Formula; Space group; Theory; net magnetization [μB/atom]
MnInPuCl6; P-31c; r2SCAN+U+rVV10; 0.00
CuRuTaO6; P42nm; r²SCAN; 0.00
Gd2C2Cl; C2/c; r²SCAN; 0.00
Sc5TiIn2; Amm2; r²SCAN; 0.58
Sc6PtSn2; P-62m; r²SCAN; 0.39
Cs2OsCl6; I4/mmm; r2SCAN+rVV10; 0.00
Cu2MnTi3Se8; R-3m; r²SCAN; 0.35
Bi2FeF8; C2/m; r2SCAN+U; 0.00
U2Ti3Si4; P21/c; r²SCAN; 0.05
(O2)PdF5; P1; r2SCAN+rVV10; 0.12
CsK2IrO2; Pnnm; r2SCAN+rVV10; 0.00
h-LuMnO3; P63cm; r2SCAN+U; 0.27
Cs3Mn2Br2Cl5; I4/mmm; r2SCAN+U+rVV10; 0.00
W2Co3Rh3; Pm; r²SCAN; 0.00
Sc4FeGe8; Pmm2; r²SCAN; 0.00
NiPt3; Pmmn; r²SCAN; 0.46
V5O4(BO3)2; P21212; r2SCAN+U; 0.00
monoclinic NiCo2Se4; C2/m; r²SCAN; 0.00
Ni5AlTe2; I4/mmm; r2SCAN+rVV10; 0.00
double perovskite Ca2FeIrO6; -; r2SCAN+U; 0.00
EuAu2Cl8; I422; r2SCAN+rVV10; 0.00
Na2USb2S6; C2/m; r2SCAN+rVV10; 0.00
Cs2Ce2PuS6; C2/m; r2SCAN+rVV10; 0.55
LiSrPu2N4; Cmcm; r²SCAN; 0.00